DFT results

bare W(110), surface W atom (bonded to 10 W, and to C of the adsorbate; level with the adsorbate-free surface's top heavy atom; one of 2 alike) beside reacted AlMe3 (split into CH3Al (on W) and 2 × CH3 (on W)), coverage 0.88 per nm² by r²SCAN ΔSCF on r²SCAN+rVV10 geometries (remark: its lab check passed, but had no case like this; other products may be lower) -> core-level W 4f7/2 binding energy (from the Fermi level, calibrated to one measured line) 31.21 eV, core-level W 4f7/2 binding-energy shift (relative to the substrate's own line) -0.18 eV, initial-state part of the W 4f7/2 shift (relative to the substrate's own line) -0.08 eV, final-state (screening) part of the W 4f7/2 shift (relative to the substrate's own line) -0.10 eV